Computed values

crystal  system  method  remark  local density of states at the Fermi energy in cation plane 7 [per eV per cation]  local density of states at the Fermi energy in cation plane 8 [per eV per cation]  local density of states at the Fermi energy in cation plane 9 [per eV per cation]  local density of states at the Fermi energy in cation plane 10 [per eV per cation]  local density of states at the Fermi energy in cation plane 11 [per eV per cation]  local density of states at the Fermi energy in cation plane 12 [per eV per cation]
short-circuited SrRuO3/BaTiO3/SrRuO3 (001) capacitor with a tetragonal P4mm film and RuO2-terminated electrodes  17 cation planes thick, ending in BaO, cubic perovskite SrRuO3 strained to fit the film, abrupt single-domain model, with La in place of all the outermost cations at its top interface, polarized away from the top interface, planes counted from the interface that the polarization points away from  r²SCAN+rVV10  not checked against measurements  2.7e-06  8.1e-06  2.2e-07  1.8e-05  1.5e-06  0.00029